Computed values

We ran r²SCAN+rVV10//rev-vdW-DF2 on the reaction HCOOH* → COOH* + H* on Mo(321) precovered with 10.8 F per nm² (1.11 nm² cell) (remark: the same calculation in rev-vdW-DF2 missed its lab check on clean surfaces' barriers) and found that its energy barrier for the surface reaction from the adsorbed initial state is 0.59 eV and its transition-state destabilization relative to the clean surface, both energies referenced to the gas (positive = less stable) is 1.51 eV.